{"formula": "CaZr₂F₁₁", "sg": "No. 72", "xc": "r²SCAN", "spontaneous magnetization [T]": 0.055, "spin polarization at the Fermi level [%]": -100}
{"formula": "TlSn2MoF8", "sg": "P-1", "xc": "r2SCAN+U", "spontaneous magnetization [T]": 0.17}